Calculated properties

According to RPBE//r2SCAN+rVV10, the reaction N-H* + Si(nPr)Cl3 → N-Si(nPr)Cl2* + HCl (first ligand exchange) on β-Si3N4(0001) bearing 6.0 NH2 groups and 6.0 NH groups per nm² (1.50 nm² slab cell) (remark: not checked against measurements) has an adsorption energy of the reactant before it reacts (negative values mean binding) of 0.25 eV and a reaction energy at the most stable site found, from separated reactants to separated products of 0.72 eV.
According to rev-vdW-DF2//r2SCAN+rVV10, the reaction O-Zr(C5H5)(NMe2)2* + O3 → O-Zr(C5H5)(NMe2)(NMeCH2-OOOH)* (oxidant's insertion; following O-H* + ZrCp(NMe2)3 → O-Zr(C5H5)(NMe2)2* + HNMe2; the grafted Zr is bonded to one O of the surface) on α-cristobalite SiO2(101) with 4.9 single silanols per nm² (1.63 nm² cell) (remark: not checked against measurements; an electron probably moves on adsorption; the surface has already gained unpaired spins) has an adsorption energy of the reactant before it reacts (negative values mean binding) of -0.83 eV.
According to ωB97M-V//r2SCAN+rVV10 with a CCSD(T) cluster correction, the etch step (*Si)SiF3 + H2O(g) → *SiH + SiF3(OH)(g) (H2O breaking the last Si-Si back bond) on Si(111), with one H on each top Si atom (1.15 nm² cell) (remark: not checked against measurements) has a ΔE_ads before reaction (negative if bound) of -0.19 eV, an energy of reaction between the separated reactants and the separated products of -0.93 eV, a reaction energy from the separated reactants to the adsorbed products, before desorption of -1.13 eV and an energy to desorb the gaseous product of 0.20 eV.
At the RPBE//r2SCAN+rVV10 level, the reaction BH3 → BH2* + H* (dissociative adsorption) on adsorbate-free Mo(110) (1.12 nm² slab cell) (remark: not checked against measurements) shows an adsorption energy of the reactant before it reacts (negative values mean binding) of -2.43 eV, an energy change on going from the separated reactants to the product of -2.33 eV and an E(product, best site found) − E(separated reactants) of -2.63 eV.
According to HSE06-D3(BJ)//r2SCAN+rVV10, the reaction SiH2Cl2(g) → SiHCl2* + H* (dissociative adsorption) at the two atoms of one dimer (bare Si and bare Si) on clean silicon (001) 2×1 surface with one carbon atom just beneath the site (2.36 nm² slab cell) (remark: not checked against measurements) has an adsorption energy of the reactant before it reacts (negative values mean binding) of -0.70 eV and an energy change on going from the separated reactants to the product of -2.67 eV.
At the ωB97M-V//r2SCAN+rVV10 level, the reaction SiH4(g) → SiH3* + H* (dissociative adsorption; SiH3 goes to the Al adatom and H to the N rest atom) at an adatom and the nearest rest atom (bare Al and bare N) on clean AlN(000-1)-(2×2) surface with Al adatoms (1.00 nm² slab cell) (remark: not checked against measurements) shows an adsorption energy of the reactant before it reacts (negative values mean binding) of -0.68 eV, an energy change on going from the separated reactants to the product of -2.66 eV and an E(product, best site found) − E(separated reactants) of -3.28 eV.
At the rev-vdW-DF2//r2SCAN+rVV10 level, the reaction SiCl2(g) + H* → SiHCl2* (insertion in a surface bond) at a surface Ge atom next to Si on H-terminated Si(001)-(2×1) (2.36 nm² slab cell) (remark: not checked against measurements) shows an adsorption energy of the reactant before it reacts (negative values mean binding) of -0.59 eV and an energy change on going from the separated reactants to the product of -1.87 eV.
According to HSE06-D3(BJ)//r2SCAN+rVV10, the reaction O-AlMe(OiPr)* + H2O → O-Al(OH)(OiPr)* + CH4 (co-reactant's ligand exchange; following O-H* + AlMe2(OiPr) → O-AlMe(OiPr)* + CH4; the grafted Al is bonded to one O and one OH of the surface) on hydroxylated α-Al2O3(0001), with 15.3 bridging OH per nm² (1.37 nm² cell) (remark: not checked against measurements) has an adsorption energy of the reactant before it reacts (negative values mean binding) of -0.78 eV, an E(separated products) − E(separated reactants) of -1.44 eV, a reaction energy from separated reactants to adsorbed products, before desorption of -1.70 eV and a desorption energy of the volatile product of 0.26 eV.
According to r2SCAN+rVV10, the etch step *HfF4 + HF(g) → *HfF4-F + H (on 1 O) (HF splitting its H-F bond) on a-HfO2 with 6.7 F/nm² (site with one Hf atom initially bonded to three O (1.96, 2.03, 2.03 Å) and four F (2.16, 2.18, 2.25, 2.43 Å), 1.19 nm² surface cell) (remark: not checked against measurements; one patch of a glass that a learned potential made; one site of one small amorphous model; the surface is metastable, as it has a lower form) has a ΔE_ads before reaction (negative if bound) of -1.16 eV.
According to rev-vdW-DF2//r2SCAN+rVV10, the etch step (*Ge)(*GeH)2GeH + NH3(g) → (*Ge)(*GeH)GeH(NH2) + *GeH2 (NH3 breaking the Ge-Ge chain bond) on hydrogen-terminated germanium (110) with one Ge-H bond per top-layer atom (periodic slab with a lateral area of 1.36 nm²) (remark: not checked against measurements) has a ΔE_ads prior to reaction (< 0 when bound) of -0.16 eV and an E_rxn (product minus isolated reactants) of 1.22 eV.
At the rev-vdW-DF2//r2SCAN+rVV10 level, the reaction PH3(g) → PH2* + H* (dissociative adsorption; PH2 goes to the Ga rest atom and H to the Ga adatom) at an adatom and the nearest rest atom (bare Ga and bare Ga) on clean GaN(0001)-(2×2) surface with Ga adatoms (1.05 nm² slab cell) (remark: not checked against measurements) shows an adsorption energy of the reactant before it reacts (negative values mean binding) of -1.07 eV and an energy change on going from the separated reactants to the product of -1.45 eV.
At the ωB97M-V//r2SCAN+rVV10 level, the etch step HBr(g) → Br (on 1 In) + H (on 1 P) (HBr splitting its H-Br bond, starting over In and P) on bare (110) facet of InP (lateral cell area of 1.47 nm²) (remark: not checked against measurements) shows a ΔE_ads before reaction (negative if bound) of -0.44 eV, an energy change from the separated reactants to the product of -1.60 eV and an overall reaction energy of the same dissociative step from non-interacting reactants to the most stable final state found (which may not be bonded as written) of -1.78 eV.
According to r2SCAN+rVV10, the reaction O-H* + Ta(NMe2)5 → O-Ta(NMe2)4* + HNMe2 (first ligand exchange) on amorphous Ta2O5 surface bearing 4.7 OH groups per nm² (1.27 nm² slab cell) (remark: not checked against measurements; one patch of a glass that a learned potential made) has an adsorption energy of the reactant before it reacts (negative values mean binding) of -1.31 eV, an E(separated products) − E(separated reactants) of -1.75 eV, a reaction energy at the most stable site found, from separated reactants to separated products of -1.96 eV, a reaction energy from separated reactants to adsorbed products, before desorption of -2.76 eV and a desorption energy of the volatile product of 1.02 eV.
At the r2SCAN+rVV10 level, the reaction OH* + EtSH → SEt* + H2O (surface group's replacement) on hydroxylated MgO(111) with 13.1 bridging OH groups nm⁻² (0.91 nm² slab cell) (remark: not checked against measurements) shows an adsorption energy of the reactant before it reacts (negative values mean binding) of -0.43 eV.
At the rev-vdW-DF2//r2SCAN+rVV10 level, the reaction O-AlEt2* + H2O → O-AlEt(OH)* + C2H6 (co-reactant's ligand exchange; following O-H* + AlEt3 → O-AlEt2* + C2H6; the grafted Al is bonded to one O and one OH of the surface) on amorphous InGaZnO4 with 6.9 OH per nm² (1.16 nm² cell) (remark: not checked against measurements; one patch of a glass that a learned potential made; the reference surface relaxed to a lower form) shows an adsorption energy of the reactant before it reacts (negative values mean binding) of -0.68 eV, an E(separated products) − E(separated reactants) of -0.85 eV, a reaction energy at the most stable site found, from separated reactants to separated products of -1.79 eV, a reaction energy from separated reactants to adsorbed products, before desorption of -1.01 eV and a desorption energy of the volatile product of 0.16 eV.